We ran RPBE on interstitial F at the (113) twin boundary in C54 TiSi2 (1.4 solute atoms per nm², with a the shortest axis and c the longest) (remark: not checked against measurements) and found that its segregation energy relative to the equivalent site in bulk TiSi2 (negative if bound), most stable site is -2.38 eV.